α-Bi
functional: MS2
remark: doubtful: the k-mesh, or the interpolation on it, may be too coarse
density of states within about 0.4 eV of the Fermi level: 0.216 states/eV per atom

NbWTi2O8 (Immm)
functional: DFT (PBEsol)
density of states within about 0.4 eV of the Fermi level: 0.491 states/eV per atom

HfZrTi2Si8 (Cm), at 8 GPa
functional: DFT (PBE)
density of states within about 0.4 eV of the Fermi level: 0.260 states/eV per atom

SrZn13 (Fm-3c), -1% (001) biaxial strain
functional: DFT (PBEsol)
density of states within about 0.4 eV of the Fermi level: 0.154 states/eV per atom
energy relative to the unstrained cell: 2.454 meV/atom
mean in-plane stress, positive in tension: -2.114 GPa

Ti2V2CN (C2/m)
functional: r2SCAN meta-GGA
density of states within about 0.4 eV of the Fermi level: 0.599 states/eV per atom

CuIn2Al3O8 (Cm)
functional: DFT (PBE)
remark: doubtful
density of states within about 0.4 eV of the Fermi level: 0.111 states/eV per atom
spin polarisation near the Fermi level: -22.18 %

BaPbNb2O6 (I4/mmm)
functional: DFT (PBE)
density of states within about 0.4 eV of the Fermi level: 0.308 states/eV per atom

Ti3Nb2Cr3N8 (Pm)
functional: DFT (PBEsol)
density of states within about 0.4 eV of the Fermi level: 0.450 states/eV per atom
spin polarisation near the Fermi level: 2.91 %
largest spin moment on one atom: 1.828 μB

lautite (CuAsS), -0.5% (010) biaxial strain
functional: r2SCAN meta-GGA
density of states within about 0.4 eV of the Fermi level: 0.077 states/eV per atom
energy relative to the unstrained cell: 0.549 meV/atom
mean in-plane stress, positive in tension: -0.770 GPa

TaO2 (Pbca)
functional: DFT (PBE)
density of states within about 0.4 eV of the Fermi level: 0.483 states/eV per atom
energy relative to the I41/a structure: 101.8 meV/atom

Sr2RuSnO6 (P4/mbm)
functional: DFT-LDA
density of states within about 0.4 eV of the Fermi level: 0.372 states/eV per atom
spin polarisation near the Fermi level: -2.01 %
largest spin moment on one atom: 0.543 μB

TaSi5C4Ge2 (P3m1)
functional: r2SCAN meta-GGA
density of states within about 0.4 eV of the Fermi level: 0.266 states/eV per atom

Ag3AsO4 (P-43n), on the lattice of Ag3PO4
functional: r2SCAN meta-GGA
density of states within about 0.4 eV of the Fermi level: 0.249 states/eV per atom

Hf2Zr2TiS10 (R-3m)
functional: DFT (PBEsol)
density of states within about 0.4 eV of the Fermi level: 0.305 states/eV per atom

Ba2Ni5Ge4 (C2/m), (010)-plane biaxial strain: +1.6%, cell clamped out of plane
functional: DFT (PBEsol)
density of states within about 0.4 eV of the Fermi level: 0.602 states/eV per atom
energy relative to the unstrained cell: 5.037 meV/atom
mean in-plane stress, positive in tension: 2.601 GPa

Ca4Mg7Zn (Amm2), +2% biaxial strain in the (001) plane
functional: PBE+D3(BJ)
density of states within about 0.4 eV of the Fermi level: 0.674 states/eV per atom

CrNbN2 (P4/mmm), magnetic ordering: ferromagnetic
functional: AM05
density of states within about 0.4 eV of the Fermi level: 0.485 states/eV per atom
spin polarisation near the Fermi level: 7.14 %
largest spin moment on one atom: 2.199 μB

In3Na5O4 (C2/m)
functional: DFT (PBE)
density of states within about 0.4 eV of the Fermi level: 0.236 states/eV per atom

Ga2AlB3N6 (P3m1)
functional: DFT (PBE)
density of states within about 0.4 eV of the Fermi level: 0.258 states/eV per atom

ordered Hf0.875Zr0.125C (C2/m), at 5 GPa
functional: DFT (PBE)
density of states within about 0.4 eV of the Fermi level: 0.141 states/eV per atom

Ti6CN5 (C2/m), (100)-plane biaxial strain: +2.25%, cell clamped out of plane
functional: DFT (PBE)
density of states within about 0.4 eV of the Fermi level: 0.394 states/eV per atom
energy relative to the unstrained cell: 18.74 meV/atom
mean in-plane stress, positive in tension: 13.33 GPa

ordered Sn0.25Ge0.75 (Cm), under +1.5% shear between [001] and [100]
functional: DFT (PBEsol)
density of states within about 0.4 eV of the Fermi level: 0.107 states/eV per atom
energy relative to the unstrained cell: 0.552 meV/atom
shear stress: 0.456 GPa

W2Sn2Se3Te5 (P3m1)
functional: DFT-LDA
density of states within about 0.4 eV of the Fermi level: 0.397 states/eV per atom

ReTiMo2Te8 (Pmm2)
functional: r2SCAN meta-GGA
density of states within about 0.4 eV of the Fermi level: 0.484 states/eV per atom
spin polarisation near the Fermi level: 9.49 %
largest spin moment on one atom: 0.485 μB